First-principles data

Calculations on TiPtIn in P63/mmc with GGA-PBEsol yield a volume of 17 Å³ per atom.
With MACE-MPA-0 (machine-learned potential), we obtain for NbAg in #67 a volume of 18 Å³ per atom.
Calculations on TaNb2Ge2 in P4/mbm with TM yield a density of states within about 0.4 eV of the Fermi level of 0.546 states/eV per atom.
Calculations on Ti2ZnCdMg4 in P4/mmm (1 + 1 superlattice) with GGA-PBEsol (remark: not the ground state; doubtful) yield a density of 4.163 g/cm³, a mean distance to the nearest neighbour of 2.925 Å, a lattice constant a of 4.137 Å, a lattice constant c of 8.641 Å, a mean distance from Zn to its 12 nearest neighbours of 2.942 Å and a mean distance from Cd to its 12 nearest neighbours of 2.996 Å.
With r²SCAN, we obtain for Nb2V2PdIn in Cmm2 (2 + 2 superlattice) a mean distance from V to its 14 nearest neighbours of 2.908 Å.
With AM05, we obtain for reidite (ZrSiO4) in I41/a a calculated band gap of 4.2 eV. When ZrSiO4 (phase not stated) is measured, the band gap is 6.5 eV (approximate).
Calculations on TiGeO4 in #88 with PBEsol0 yield a calculated band gap of 5.0 eV.
Calculations on Y4PdPtAl2 in #25 (2 + 2 superlattice) with r²SCAN yield a mean distance from Pd to its 2 nearest neighbours of 2.693 Å.